Formula & Symmetry & Functional & B$_R$ (300 K, PBEsol) [GPa] \\
\hline
hexagonal Bi$_3$SbZr$_5$ & P6$_3$/mcm, no. 193 & PBEsol, Reuss's bound at 300 K & 101.4 \\
tetragonal OOsPTh & P4/nmm, no. 129 & PBEsol, Reuss's bound at 300 K & 177 \\
Nb7B6C3 & Cmmm & PBEsol, Reuss's bound at 300 K & 288.6 \\
cubic H$_4$Ni$_3$ & Pm$\bar{3}$m, no. 221 & PBEsol, Reuss's bound at 300 K & 171 \\
Heusler Cu$_2$HoIn & - & PBEsol, Reuss's bound at 300 K & 94.8 \\
tetragonal AsTa & I4$_1$md, no. 109 & PBEsol, Reuss's bound at 300 K & 185 \\
monoclinic C$_2$Zr$_3$ & C2/c, no. 15 & PBEsol, Reuss's bound at 300 K & 161.6 \\
CLu$_2$Sn MAX phase & - & PBEsol, Reuss's bound at 300 K & 88.2 \\
Ge3 Ho1 Pd5 & Amm2, #38 & PBEsol, Reuss's bound at 300 K & 143.5 \\
hexagonal Br$_3$Pr & P6$_3$/m, no. 176 & PBEsol, Reuss's bound at 300 K & 28 \\
Zr5GeSb3 & P63/mcm & PBEsol, Reuss's bound at 300 K & 121.2 \\
orthorhombic GaNdSb$_2$ & C222$_1$, no. 20 & PBEsol, Reuss's bound at 300 K & 63.4 \\